AlCoMn2 (F-43m, no. 216) (shear strain of +3% between the [110] and [001] directions) was studied in r2SCAN, where its lowest optical phonon at the zone centre (negative if imaginary) equals 155.6 cm⁻¹. BaCaS3SeSr2 (Pm, no. 6) was studied in r2SCAN, where its formation energy equals -2.39 eV per atom. Within PET-OMat-S+D3(BJ) (machine-learned potential), MgBe7S5Se3 (P3m1) is found to have an elastic constant C44 of 27.99 GPa, a Poisson's ratio (Hill average) of 0.280, a longitudinal speed of sound in a polycrystal of 6.738 km/s, a transverse speed of sound in a polycrystal of 3.724 km/s and an elastic Debye temperature of 491.0 K. AlAuMg4 (I422, no. 97) was studied in PET-OMAD-S (machine-learned potential), where its volume equals 20.1 Å³ per atom. Ga3Al2P5 (R3m) was studied in DD-r2SCANH, where its calculated smallest direct gap equals 2.962 eV. Within LDA, Ag2In2MgSr (P-3m1, no. 164) is found to have a volume of 23.1 Å³ per atom. Al6Ti2Y (P6/mmm, no. 191) was studied in MACE-MPA-0 (machine-learned potential), where its lowest optical phonon at the zone centre (negative if imaginary) equals 87.81 cm⁻¹. Pd5PtSn2 (I4/mmm, no. 139) was studied in r2SCAN, where its formation energy equals -0.50 eV per atom.